- WMoS3Se, nanosheet, +2% uniaxial strain in its plane, at right angles to a shortest lattice vector: HSE06 a 3.172 Å, unit cell dimension b 5.627 Å, mean nearest-neighbour distance 2.414 Å, thickness t measured between outermost atomic centres 3.239 Å, minimum distance from W to its nearest neighbors 2.395 Å, maximum first-shell bond length around tungsten 2.531 Å